Simulation summary

DFT (r2SCAN) run on gallium arsenide [F-43m], As vacancy at the As-core Lomer dislocation, Burgers vector 1/2⟨110⟩, line along ⟨110⟩, glide plane (001), core structure: 5/7 ring, one defect per 16.0 Å of line (remark: this method missed its lab check in Si; includes the potential of a charged line, which depends on the cell; the crystal between the cell's cores is strongly sheared) finished: segregation energy to the dislocation with EF at VBM + 0.24 eV, sign chosen so that positive means attraction = 1.35 eV, segregation energy to the dislocation with EF at VBM + 0.37 eV, sign chosen so that positive means attraction = 1.52 eV
DFT (r2SCAN) run on barium stannate [Pm-3m], (100) face, cubic perovskite structure, 16.5 Å slab, relaxed in the 1×1 cell, cut between atomic planes 2.07 Å apart, with Ba and O outermost on one side and Sn and O on the other (remark: may depend on the slab's thickness; may be a surface state) finished: ionisation energy of the Ba- and O-terminated surface = 3.72 eV, ionisation energy of the Sn- and O-terminated surface = 5.68 eV
rev-vdW-DF2//r²SCAN+rVV10 run on GaN(0001), with three F for every four top Ga atoms, ligand transfer F* + SiCl4 → Cl* + SiFCl3, which hands Cl to a top Ga atom (originally bonded to 3 N and 3 F), 1.40 nm² cell (remark: r2SCAN+rVV10 missed its lab check on barriers; a higher saddle may lie on the way; a lower path may exist; other bonds change too; the polar slab has an unscreened field) finished: E(TS) − E(adsorbed state) = 0.12 eV, transition-state energy relative to the separated reactants = -0.55 eV, reverse activation barrier relative to the adsorbed products = 0.86 eV, effective activation energy Ea,eff (largest uphill climb from any state to a later one, desorption included) = 0.66 eV
HSE06 on r²SCAN geometries run on amorphous GaZnO_x (Ga/Zn = 1/2), O atom (bonded to 3 Ga at 1.84 to 1.96 Å), melt-quench model no. 5, without defects (remark: such values missed their lab check; a learned potential made the glass) finished: ¹⁷O C_Q = 4.42 MHz
r²SCAN ΔSCF on r²SCAN+rVV10 geometries run on hydroxylated monoclinic HfO2(001), with 7.6 bridging OH per nm², Hf atom (in C7H11HfN; bonded to N and 5 C, and to 3 O of the surface) of the adsorbed product of the step O-H* + O-Hf(C5H5)(NMe2)2* → (O)2Hf(C5H5)(NMe2)* + HNMe2 (earlier: HfCp(NMe2)3 binds at O-H and loses NMe2 as HNMe2), coverage 0.95 per nm² (remark: not checked against measurements; the product may have lower forms; less sure for a transition metal in a compound) finished: Hf 4f7/2 core-level shift relative to Hf bonded to 3 N and 5 C in gas-phase HfCp(NMe2)3 = 0.93 eV, initial-state part of the Hf 4f7/2 shift (relative to Hf bonded to 3 N and 5 C in gaseous HfCp(NMe2)3) = 1.69 eV, final-state (screening) part of the Hf 4f7/2 shift (relative to Hf bonded to 3 N and 5 C in gaseous HfCp(NMe2)3) = -0.76 eV
LAK on r²SCAN geometries run on amorphous multicomponent oxide with In, Ga and Zn cations in a mole ratio of 5:1:3, In atom (bonded to 6 O; 3.67 Å from the defect) at an O vacancy (charge 0; the missing O was bonded to 2 In and 2 Zn; nearest metals Zn at 1.5 Å, In at 1.9 Å, In at 2.0 Å, Zn at 2.9 Å and Zn at 3.5 Å) (remark: such values missed their lab check, which had only other elements; a learned potential made the glass; the structure isn't a minimum in HSE06) finished: quadrupole coupling constant C_Q of ¹¹⁵In = -239 MHz
DFT (r2SCAN) run on amorphous In-Ga-Zn oxide (In:Ga:Zn = 3:1:1), O atom (bonded to 4 In at 2.13 to 2.59 Å), defect-free, quenched sample 8 (remark: such values missed their lab check; a learned potential made the glass) finished: ¹⁷O C_Q = 4.26 MHz, EFG asymmetry parameter η = 0.77
DFT-LDA run on tetragonal (P42/nmc) Hf0.5Zr0.5O2 with Ba on 6.25% of the cation sites and Nb on 12.5% of the cation sites, stress-free, one quasi-random Hf13Zr13Nb4Ba2O64 cell (remark: not checked against measurements; the tetragonal cell is distorted, and is tetragonal only on average) finished: shortest pseudocubic lattice parameter = 5.079 Å, intermediate pseudocubic lattice parameter = 5.079 Å, max(apc, bpc, cpc) = 5.232 Å
DFT (PBEsol) run on wurtzite ZnO co-doped with Na (16.7% of cation sites) and Y (16.7% of cation sites), zero pressure, one Zn32Na8Y8O48 SQS, single-domain state (remark: the same calculation in r2SCAN+rVV10 missed its lab check; uncertain, as one strain is very soft; functionals disagree widely) finished: piezoelectric coefficient d33 = 32.0 pm/V
HSE06//r²SCAN+rVV10 run on Si(111) (top Si atoms each bonded to one OH) after replacing 0.9 OH/nm² with Cl, removal of one surface atom as SiCl(g), 1.15 nm² slab cell (remark: not checked against measurements; an upper bound) finished: E_rem, lowest value among the sites found, any ligands sourced from the surface = 6.15 eV
rev-vdW-DF2 run on clean silver (111) surface, ordered monolayer of the carboxylic acid C13H10O2 (R-COOH → RCOO* + ½ H2, R = biphenyl-4-yl), molecules packed at 4.63 per nm², 2 to a cell finished: ⟨N_bonds⟩ (molecule–surface) = 3 per molecule, average adsorbate–substrate bond length d(O–Ag) = 2.35 Å
r²SCAN+rVV10 run on substrate-free (11-20) slab of 9 cation planes cut from hexagonal La2O3 (space group P-3m1), Miller indices referred to a 3.9 × 3.9 × 6.1 Å cell, clean surface (remark: not checked against measurements) finished: surface stress along the 6.08 Å cell edge (tensile positive) = -0.25 N/m, surface stress f⊥ (perpendicular to the 6.08 Å cell edge, positive for tension) = 1.54 N/m, shear surface stress abs(f12) (axis 1 along the 6.08 Å lattice vector) = 1.07 N/m